Relaxed structures from a DFT study of these cases:
- an O vacancy with added N near the interface of Al2O3 on 4H-SiC(0001)
- an O vacancy near the interface of Al2O3 on 4H-SiC(0001)

They can include metastable forms and reference structures, such as a clean host or a free molecule. Learned potentials proposed many of the starting structures, and made any amorphous part.

A periodic cell (Al50C75H4NO80Si75, net moment 1 μB), relaxed in HSE06:
285
Lattice="11.0974 0 0 -0.4268 11.0892 0 0.2194 0.2714 24.2736" pbc="T T T"
C 8.166 0.803 0.126
C 10.316 3.094 0.236
C 7.303 3.754 0.215
C 4.272 4.447 0.18
C 6.472 6.664 0.228
C 0.428 8.22 0.202
C 5.572 9.634 0.19
C 0.049 0.102 0.285
C 5.163 1.53 0.321
C 3.422 7.528 0.291
C 8.666 8.921 0.263
C 2.58 10.489 0.274
C 2.205 2.347 0.371
C 1.283 5.247 0.374
C 9.452 5.99 0.43
Si 6.473 0.275 0.806
Si 8.596 2.531 0.795
Si 4.728 6.202 0.775
Si 6.883 8.411 0.798
Si 0.451 1.852 0.887
Si 5.597 3.283 0.85
Si 7.722 5.46 0.904
Si 1.693 7.029 0.871
Si 3.909 9.224 0.914
Si 0.865 9.911 0.882
Si 8.993 10.692 0.856
Si 3.48 1.085 0.987
Si 2.627 4.067 1.003
Si 9.907 7.713 0.99
Si 10.698 4.755 1.062
C 6.461 0.32 2.725
C 8.593 2.544 2.725
C 4.728 6.247 2.71
C 6.898 8.459 2.716
C 3.465 1.081 2.83
C 0.486 1.826 2.78
C 5.594 3.293 2.753
C 2.611 4.047 2.85
C 7.725 5.493 2.788
C 1.742 6.991 2.777
C 9.876 7.729 2.844
C 3.881 9.23 2.785
C 0.908 9.947 2.775
C 9.019 10.69 2.754
C 10.711 4.765 2.89
Si 1.749 0.581 3.419
Si 9.863 1.327 3.391
Si 6.885 2.054 3.361
Si 3.905 2.813 3.438
Si 8.989 4.26 3.431
Si 6.01 5.022 3.388
Si 3.038 5.785 3.415
Si 8.155 7.227 3.404
Si 5.177 7.973 3.359
Si 2.178 8.716 3.413
Si 10.296 9.465 3.417
Si 7.311 10.187 3.371
Si 4.337 10.936 3.414
Si 0.904 3.535 3.462
Si 0.054 6.504 3.463
C 1.756 0.588 5.307
C 9.866 1.337 5.288
C 6.879 2.07 5.266
C 3.897 2.812 5.321
C 0.907 3.544 5.336
C 9.002 4.284 5.314
C 6.014 5.034 5.285
C 3.037 5.78 5.306
C 0.053 6.508 5.336
C 8.155 7.245 5.294
C 5.17 7.986 5.268
C 2.182 8.722 5.306
C 10.3 9.472 5.304
C 7.31 10.2 5.27
C 4.324 10.943 5.299
Si 6.46 0.347 5.898
Si 3.466 1.081 5.93
Si 0.475 1.817 5.934
Si 8.577 2.563 5.915
Si 5.61 3.309 5.916
Si 2.616 4.052 5.936
Si 10.716 4.78 5.943
Si 7.722 5.524 5.921
Si 4.744 6.269 5.919
Si 1.758 7.001 5.947
Si 9.863 7.746 5.925
Si 6.877 8.48 5.899
Si 3.89 9.219 5.92
Si 0.91 9.954 5.938
Si 9.014 10.7 5.909
C 6.456 0.357 7.778
C 3.465 1.089 7.815
C 0.48 1.821 7.812
C 8.578 2.578 7.799
C 5.615 3.323 7.803
C 2.616 4.059 7.816
C 10.715 4.788 7.823
C 7.729 5.542 7.806
C 4.743 6.277 7.806
C 1.753 7 7.83
C 9.862 7.756 7.804
C 6.874 8.492 7.782
C 3.885 9.23 7.816
C 0.916 9.953 7.827
C 9.018 10.706 7.794
Si 8.162 0.85 8.403
Si 5.178 1.595 8.412
Si 2.191 2.334 8.436
Si 10.29 3.053 8.427
Si 4.327 4.549 8.437
Si 9.436 6.036 8.443
Si 6.448 6.775 8.432
Si 8.577 8.985 8.421
Si 5.6 9.724 8.409
Si 10.733 11.18 8.441
Si 7.318 3.83 8.455
Si 1.325 5.275 8.467
Si 3.458 7.503 8.451
Si 0.47 8.23 8.457
Si 2.611 10.465 8.488
C 8.168 0.858 10.285
C 5.183 1.622 10.283
C 2.197 2.353 10.314
C 10.285 3.043 10.3
C 4.335 4.55 10.33
C 9.439 6.056 10.317
C 6.441 6.8 10.321
C 3.443 7.51 10.34
C 0.463 8.218 10.349
C 8.566 8.998 10.312
C 5.6 9.745 10.293
C 10.743 11.166 10.332
C 7.338 3.864 10.375
C 1.314 5.264 10.376
C 2.612 10.484 10.428
Si 6.454 0.397 10.86
Si 0.496 1.825 10.886
Si 8.587 2.569 10.905
Si 5.638 3.332 10.923
Si 10.666 4.774 10.949
Si 4.742 6.287 10.933
Si 6.858 8.518 10.915
Si 9.017 10.719 10.901
Si 3.485 1.168 10.998
Si 2.626 4.064 10.952
Si 7.749 5.633 11.012
Si 1.739 6.984 10.969
Si 9.839 7.768 10.953
Si 3.91 9.229 10.95
Si 0.901 9.915 11.01
H 0.532 1.788 12.358
H 4.744 6.27 12.421
O 10.459 4.677 12.525
O 9.055 10.748 12.538
N 6.451 0.46 12.615
O 3.558 1.475 12.577
O 8.531 2.449 12.568
O 5.682 3.255 12.58
O 2.801 4.114 12.621
O 7.793 5.949 12.608
O 1.777 6.928 12.617
O 9.649 7.933 12.606
O 6.791 8.586 12.623
O 4.117 9.187 12.569
O 0.81 9.633 12.648
Al 5.579 9.827 13.28
Al 4.121 2.896 13.511
Al 8.061 7.47 13.562
Al 6.919 2.249 13.713
Al 9.441 3.921 13.725
Al 10.136 9.374 13.725
Al 9.624 0.966 13.798
Al 1.789 8.315 13.813
Al 2.57 5.298 14.002
O 10.438 2.505 14.166
O 10.527 11.018 14.427
O 7.79 3.717 14.553
O 8.576 8.95 14.616
O 2.563 9.795 14.603
O 8.039 0.961 14.668
O 5.247 1.995 14.651
O 3.956 4.328 14.75
O 2.791 6.938 14.764
O 0.271 8.487 14.821
Al 1.168 10.961 14.851
O 2.082 1.557 15.012
O 1.287 4.438 15.014
O 9.808 5.102 15.081
O 5.424 10.06 15.056
Al 0.775 2.689 15.151
O 7.681 6.784 15.232
Al 8.001 5.078 15.7
Al 6.732 11.121 15.84
Al 3.832 9.474 15.888
Al 0.16 5.4 16.018
Al 4.703 1.383 16.178
Al 8.148 8.349 16.252
Al 4.465 4.328 16.433
Al 2.85 7.066 16.525
O 0.607 10.537 16.599
O 10.967 2.284 16.686
O 0.993 6.776 16.725
Al 0.372 8.512 16.665
O 6.245 4.304 16.754
O 4.547 7.887 16.767
O 3.539 11.001 16.815
O 6.36 1.289 16.889
O 2.334 8.764 16.884
O 7.429 9.986 16.972
O 4.048 2.721 17.157
O 9.692 8.378 17.175
O 8.884 5.008 17.329
O 3.271 5.449 17.295
Al 0.284 0.81 17.548
Al 6.841 2.865 17.681
O 0.341 4.604 17.659
O 7.285 7.399 17.709
Al 10.028 3.488 17.77
Al 2.025 10.375 17.75
O 8.523 2.532 18.061
Al 5.617 7.722 18.174
O 1.916 1.005 18.299
Al 1.861 5.134 18.415
Al 8.639 6.428 18.36
Al 3.269 2.083 18.604
O 0.566 8.979 18.632
O 9.715 11.168 18.585
Al 7.115 10.25 18.727
O 5.54 9.414 18.887
Al 9.899 9.016 19
O 2.348 3.505 19.219
O 10.587 2.606 19.295
O 2.727 9.938 19.28
Al 9.159 1.399 19.403
O 6.166 3.41 19.353
O 9.807 7.189 19.433
O 4.599 1.136 19.473
O 5.35 6.416 19.502
O 7.368 0.759 19.566
O 8.198 9.262 19.648
O 1.703 6.396 19.688
Al 4.316 10.415 19.674
O 8.118 5.481 19.776
Al 1.79 8.399 19.821
Al 6.465 5.072 19.938
Al 0.975 2.838 20.148
Al 5.913 2.011 20.456
O 3.367 8.101 20.631
Al 9.419 6.266 20.936
O 1.513 1.35 21.03
Al 4.43 6.863 21.039
O 10.21 9.653 20.996
O 9.604 1.099 21.21
O 0.675 4.178 21.221
Al 1.509 5.806 21.432
Al 8.509 9.164 21.443
O 4.504 10.297 21.436
O 1.375 9.105 21.508
Al 10.727 11.321 21.497
O 4.412 2.536 21.6
O 3.425 5.458 21.61
O 11.024 6.838 21.738
O 8.282 7.375 21.74
O 7.198 2.318 21.793
O 6.432 5.119 21.782
O 5.721 7.847 21.849
O 9.241 4.685 22.027
O 7.249 10.331 21.986
Al 2.969 1.439 22.133
Al 3.022 9.322 22.051
Al 8.246 0.917 22.386
Al 7.652 3.94 22.521
Al -0.01 8.53 22.511
Al 5.732 9.564 22.503
Al 3.949 4.057 22.621
Al 6.874 6.76 22.574
Al 10.836 4.235 22.758
O 2.765 10.967 23.047
O 0.401 0.377 23.146
O 9.35 9.153 23.144
O 2.612 2.819 23.188
O 1.229 5.276 23.238
O 3.549 8.081 23.158
H 5.357 1.797 23.501
H 9.725 6.311 23.616

A periodic cell (Al50C75H4NO80Si75, charge -1), relaxed in HSE06:
285
Lattice="11.0974 0 0 -0.4268 11.0892 0 0.2194 0.2714 24.2736" pbc="T T T"
C 8.165 0.804 0.124
C 10.315 3.095 0.234
C 7.302 3.756 0.212
C 4.272 4.448 0.178
C 6.471 6.666 0.225
C 0.425 8.221 0.2
C 5.571 9.635 0.189
C 0.047 0.103 0.284
C 5.163 1.532 0.32
C 3.421 7.531 0.293
C 8.662 8.921 0.265
C 2.578 10.492 0.27
C 2.204 2.349 0.368
C 1.282 5.25 0.372
C 9.451 5.992 0.428
Si 6.472 0.277 0.807
Si 8.595 2.533 0.794
Si 4.728 6.204 0.776
Si 6.88 8.412 0.8
Si 0.45 1.854 0.886
Si 5.597 3.285 0.851
Si 7.721 5.462 0.903
Si 1.691 7.032 0.871
Si 3.908 9.227 0.915
Si 0.864 9.913 0.881
Si 8.991 10.693 0.858
Si 3.478 1.087 0.985
Si 2.626 4.069 1.001
Si 9.905 7.715 0.991
Si 10.697 4.757 1.06
C 6.46 0.323 2.723
C 8.592 2.547 2.722
C 4.727 6.251 2.709
C 6.897 8.462 2.716
C 3.465 1.084 2.828
C 0.485 1.829 2.778
C 5.594 3.296 2.752
C 2.61 4.051 2.847
C 7.724 5.496 2.786
C 1.741 6.995 2.775
C 9.875 7.732 2.843
C 3.881 9.234 2.784
C 0.908 9.95 2.773
C 9.018 10.693 2.753
C 10.711 4.769 2.887
Si 1.749 0.584 3.421
Si 9.862 1.33 3.392
Si 6.885 2.057 3.364
Si 3.905 2.816 3.439
Si 8.988 4.264 3.431
Si 6.01 5.025 3.39
Si 3.038 5.788 3.416
Si 8.153 7.231 3.407
Si 5.176 7.977 3.363
Si 2.179 8.72 3.416
Si 10.295 9.468 3.419
Si 7.31 10.19 3.375
Si 4.337 10.94 3.417
Si 0.903 3.538 3.462
Si 0.054 6.508 3.465
C 1.757 0.592 5.305
C 9.865 1.341 5.285
C 6.879 2.074 5.264
C 3.897 2.816 5.319
C 0.907 3.548 5.333
C 9.001 4.289 5.311
C 6.014 5.039 5.283
C 3.038 5.785 5.303
C 0.053 6.513 5.335
C 8.154 7.25 5.295
C 5.17 7.992 5.269
C 2.184 8.727 5.306
C 10.301 9.477 5.304
C 7.309 10.204 5.269
C 4.324 10.948 5.298
Si 6.46 0.352 5.906
Si 3.467 1.085 5.935
Si 0.475 1.821 5.934
Si 8.577 2.568 5.918
Si 5.61 3.314 5.92
Si 2.616 4.057 5.938
Si 10.715 4.785 5.944
Si 7.722 5.529 5.925
Si 4.744 6.274 5.923
Si 9.863 7.752 5.93
Si 6.876 8.487 5.908
Si 3.892 9.225 5.929
Si 0.911 9.96 5.943
Si 9.014 10.704 5.914
Si 1.759 7.007 5.951
C 6.457 0.365 7.778
C 3.466 1.095 7.813
C 0.481 1.826 7.806
C 8.578 2.583 7.794
C 5.616 3.329 7.799
C 2.616 4.066 7.811
C 10.716 4.793 7.819
C 7.729 5.548 7.805
C 4.743 6.284 7.805
C 1.755 7.007 7.829
C 9.862 7.762 7.805
C 6.872 8.501 7.787
C 3.888 9.238 7.821
C 0.919 9.959 7.827
C 9.018 10.711 7.791
Si 11.16 0.096 8.444
Si 8.16 0.855 8.417
Si 5.181 1.601 8.427
Si 2.193 2.339 8.435
Si 10.289 3.058 8.425
Si 4.329 4.554 8.438
Si 9.436 6.041 8.445
Si 6.449 6.783 8.439
Si 8.575 8.992 8.43
Si 5.603 9.739 8.436
Si 7.318 3.833 8.459
Si 1.325 5.28 8.467
Si 3.46 7.512 8.457
Si 0.471 8.237 8.46
Si 2.615 10.473 8.499
C 8.167 0.862 10.278
C 5.187 1.626 10.28
C 2.197 2.361 10.304
C 10.288 3.049 10.292
C 4.335 4.557 10.325
C 9.44 6.06 10.316
C 6.443 6.805 10.321
C 3.443 7.517 10.341
C 0.464 8.225 10.349
C 8.565 9.003 10.316
C 5.602 9.759 10.312
C 10.745 11.171 10.327
C 7.34 3.864 10.375
C 1.312 5.271 10.371
C 2.617 10.491 10.435
Si 0.5 1.831 10.879
Si 8.592 2.559 10.9
Si 5.634 3.327 10.919
Si 2.626 4.071 10.946
Si 10.665 4.775 10.949
Si 4.743 6.292 10.933
Si 6.852 8.529 10.933
Si 9.011 10.729 10.905
Si 6.458 0.416 10.973
Si 3.495 1.183 11.007
Si 7.747 5.633 11.012
Si 1.741 6.99 10.966
Si 9.836 7.774 10.953
Si 3.919 9.237 10.972
Si 0.906 9.925 11.009
H 0.533 1.797 12.35
H 4.745 6.271 12.419
O 10.453 4.669 12.524
O 9.113 10.735 12.541
N 6.47 0.459 12.645
O 3.488 1.518 12.58
O 8.561 2.442 12.562
O 5.674 3.258 12.572
O 2.796 4.138 12.611
O 7.796 5.947 12.607
O 1.775 6.931 12.614
O 9.652 7.931 12.605
O 6.783 8.567 12.63
O 4.117 9.159 12.588
O 0.821 9.639 12.649
Al 5.58 9.919 13.253
Al 4.133 2.899 13.506
Al 6.891 2.107 13.646
Al 8.045 7.478 13.552
Al 9.423 3.886 13.709
Al 10.135 9.38 13.713
Al 9.621 0.955 13.806
Al 1.803 8.325 13.8
Al 2.569 5.303 13.992
O 10.453 2.493 14.163
O 10.529 11.012 14.449
O 7.785 3.691 14.542
O 8.583 8.945 14.616
O 2.563 9.798 14.615
O 8.083 0.967 14.73
O 5.225 2.002 14.666
O 3.95 4.336 14.743
O 2.791 6.94 14.761
O 0.279 8.485 14.812
Al 1.167 10.955 14.854
O 1.293 4.431 15.015
O 2.078 1.544 15.054
O 9.81 5.082 15.073
O 5.419 10.066 15.07
Al 0.776 2.683 15.152
O 7.686 6.777 15.231
Al 8.007 5.058 15.664
Al 6.732 11.111 15.84
Al 3.843 9.474 15.881
Al 0.157 5.391 16.005
Al 4.692 1.368 16.175
Al 8.149 8.34 16.241
Al 4.458 4.313 16.421
Al 2.851 7.06 16.519
Al 0.375 8.505 16.648
O 0.605 10.517 16.608
O 10.963 2.279 16.692
O 0.99 6.765 16.723
O 6.228 4.299 16.761
O 4.547 7.879 16.768
O 3.535 10.988 16.834
O 6.346 1.273 16.902
O 2.333 8.751 16.892
O 7.426 9.973 16.979
O 4.036 2.711 17.157
O 9.694 8.373 17.169
O 8.869 4.989 17.319
O 3.266 5.442 17.292
Al 0.28 0.796 17.535
Al 6.835 2.857 17.658
O 0.327 4.601 17.656
O 7.287 7.391 17.712
Al 10.016 3.48 17.76
Al 2.024 10.363 17.752
O 8.512 2.52 18.063
Al 5.618 7.714 18.167
O 1.905 0.994 18.307
Al 8.631 6.405 18.348
Al 1.851 5.131 18.4
Al 3.258 2.075 18.597
O 0.56 8.967 18.642
O 9.713 11.169 18.586
Al 7.112 10.242 18.724
O 5.539 9.402 18.894
Al 9.893 8.996 18.981
O 2.339 3.5 19.214
O 10.569 2.616 19.304
O 6.165 3.398 19.35
O 2.722 9.929 19.288
Al 9.155 1.397 19.399
O 9.798 7.173 19.422
O 4.589 1.13 19.478
O 5.349 6.407 19.499
O 7.36 0.748 19.578
O 8.202 9.261 19.649
O 1.698 6.387 19.685
Al 4.313 10.411 19.668
O 8.114 5.467 19.774
Al 1.786 8.39 19.82
Al 6.461 5.058 19.929
Al 0.966 2.836 20.14
Al 5.918 1.998 20.444
O 3.36 8.088 20.634
Al 9.414 6.259 20.927
O 1.506 1.35 21.031
Al 4.431 6.854 21.03
O 10.21 9.646 21.008
O 9.6 1.092 21.21
O 0.676 4.173 21.224
Al 1.508 5.801 21.426
Al 8.508 9.16 21.441
O 4.503 10.288 21.432
O 1.374 9.097 21.51
Al 10.723 11.318 21.495
O 4.413 2.533 21.601
O 3.425 5.452 21.609
O 11.019 6.834 21.732
O 8.279 7.369 21.734
O 7.197 2.313 21.794
O 6.429 5.113 21.778
O 5.718 7.84 21.846
O 9.239 4.681 22.026
Al 3.021 9.317 22.046
O 7.246 10.324 21.989
Al 2.968 1.44 22.127
Al 8.243 0.912 22.384
Al 7.649 3.935 22.517
Al -0.016 8.529 22.505
Al 5.727 9.556 22.503
Al 3.953 4.053 22.619
Al 6.872 6.755 22.57
Al 10.835 4.236 22.756
O 2.764 10.968 23.043
O 0.395 0.375 23.145
O 9.342 9.145 23.146
O 2.611 2.819 23.186
O 1.227 5.28 23.235
O 3.554 8.089 23.161
H 5.356 1.8 23.5
H 9.724 6.315 23.614
